Simulation summary

- thortveitite-type magnesium diarsenate: DFT-PBEsol formation energy -1.93 eV per atom